Q: What does r2SCAN give for La3Ni2Ge7 (Cmmm)?
A: The volume per atom is 20.1 Å^3/atom.

Task: estimate the r²SCAN+rVV10 result for PbGa2HfCl8 (P2/m, No. 10).
Answer: volume per atom 29.5 Å^3/atom

Q: What does r2SCAN give for K3Ca2BiO6 (C2/m, No. 12)?
A: The volume per atom is 15.7 Å^3/atom.

Task: estimate the r2SCAN result for Cu3(PO4)F3 (R3, No. 146).
Answer: volume per atom 14.3 Å^3/atom

Q: What does r²SCAN+rVV10 give for AgAlSiSe4 (I-4, No. 82)?
A: The volume per atom is 24.2 Å^3/atom.

Q: What does r2SCAN give for GaNb3O9 (Pmc21, No. 26)?
A: The volume per atom is 12.1 Å^3/atom.

Q: What does r2SCAN give for Ni2VGe (P21/m, No. 11)?
A: The volume per atom is 12.3 Å^3/atom.

Task: estimate the r2SCAN result for NbRhIn (P63/mmc).
Answer: volume per atom 17.0 Å^3/atom